Computed values

## β-PbLi
PET-OMAD-S (machine-learned potential) results
remark: without LO-TO splitting
highest Γ-point phonon frequency: 248 1/cm

## PbCdSe2 (space group P3m1)
PET-OMat-S (machine-learned potential) results
remark: without LO-TO splitting
highest Γ-point phonon frequency: 164 1/cm

## MoVAs2 (space group P3m1)
PET-OMat-S (machine-learned potential) results
remark: without LO-TO splitting
highest Γ-point phonon frequency: 304 1/cm

## ScP (space group P63/mmc), using the TiP cell parameters
DFT-PBEsol results
remark: without LO-TO splitting
highest Γ-point phonon frequency: 456 1/cm